Simulation summary

[r2SCAN+rVV10] (110) surface of ZnF₂, ligand transfer F* + Si(CH3)3(NMe2) → NMe2* + SiF(CH3)3, which hands NMe2 to a top Zn atom (originally bonded to 5 F), simulation cell with a 1.65 nm² cross-section parallel to the surface: length of the newly formed N-Zn bond in the product = 2.01 Å